1. AgGaP<sub>2</sub>S<sub>6</sub> monolayer with the CuInP<sub>2</sub>S<sub>6</sub> prototype structure, optimized from a polar starting geometry: PBEsol (remark: the same calculation in r2SCAN+rVV10 missed its lab check; it has no polar well) height of the mobile cation above the layer's middle 0.001 Å
2. CuInP<sub>2</sub>Se<sub>6</sub> monolayer with the CuInP<sub>2</sub>S<sub>6</sub> prototype structure, -1% equibiaxial strain, geometry optimization from a polar initial guess, dipole moment upward: r²SCAN+rVV10 (remark: this method missed its lab check) height of the mobile cation above the layer's middle 1.298 Å